Calculated properties

* Ru (P63/mmc), (6-1-50) surface, unreconstructed, terrace ending in a close pair of planes, vicinal to (10-10), second lowest-energy edge termination in PBEsol, whose least coordinated atom is Ru with 5 neighbours: LDA on rescaled PBEsol geometries (remark: not checked against measurements) WF 4.89 eV [expt.: Ru (hcp, P63/mmc): work function = 4.8 eV (polycrystal)]
* Cu (Fm-3m), (111) cleavage through a layer of substitutional Re on Cu sites, 4.52 Re atoms/nm² (1 per 4 primitive surface cells), charge-neutral supercell, cleaved between atomic layers 2.06 Å apart, Re on the relaxed cleavage surface: r²SCAN WF (of the face with Re) 5.03 eV